HSE gives Lu2AsBi in R-3m a density of electronic states g(E) within roughly 0.2 eV on either side of the Fermi level of 0.116 states/eV per atom.

GGA-PBEsol predicts that La2Ni3Si in P-6m2 has a density of electronic states g(E) within roughly 0.2 eV on either side of the Fermi level of 0.679 states/eV per atom, a VRH shear modulus G of 30.44 GPa, an aggregate Young's modulus Y (VRH) of 82.86 GPa, an elastic stiffness coefficient c11 of 152.8 GPa, an elastic stiffness coefficient c12 of 99.62 GPa and an elastic stiffness coefficient c13 of 70.03 GPa.

GGA-PBEsol predicts that ScAu4 in I4/m (+2.4% uniaxial strain along [110], other dimensions held) has a density of electronic states g(E) within roughly 0.2 eV on either side of the Fermi level of 0.281 states/eV per atom, a strain energy E_s of 6.250 meV/atom and a uniaxial stress σ (positive in tension) of 4.675 GPa.

r²SCAN+D3(BJ) predicts that In4NAs3 in Amm2 has a density of electronic states g(E) within roughly 0.2 eV on either side of the Fermi level of 0.127 states/eV per atom.

r²SCAN+SOC predicts that LuZn in Pm-3m (on the lattice of ZrZn) has a density of electronic states g(E) within roughly 0.2 eV on either side of the Fermi level of 0.693 states/eV per atom and a Fermi-surface average of v_F of 4.513 10⁵ m/s.

GGA-PBEsol gives Ni2HfAs2 in P-3m1 a density of electronic states g(E) within roughly 0.2 eV on either side of the Fermi level of 0.568 states/eV per atom, an elastic stiffness coefficient c11 of 244.8 GPa, an elastic stiffness coefficient c12 of 133.0 GPa, an elastic stiffness coefficient c13 of 106.1 GPa, an elastic stiffness coefficient c33 of 226.2 GPa and an elastic stiffness coefficient c44 of -12.37 GPa.

HSE12 predicts that Ni2AuSn2 in P3m1 (at 9 GPa) has a density of electronic states g(E) within roughly 0.2 eV on either side of the Fermi level of 0.253 states/eV per atom.

r²SCAN+rVV10 predicts that MoP2 in Cmc21 (-1% biaxial strain in the (100) plane) has a density of electronic states g(E) within roughly 0.2 eV on either side of the Fermi level of 0.165 states/eV per atom, a strain energy E_s of 3.999 meV/atom and a mean in-plane normal stress in the tension-positive convention of -4.336 GPa.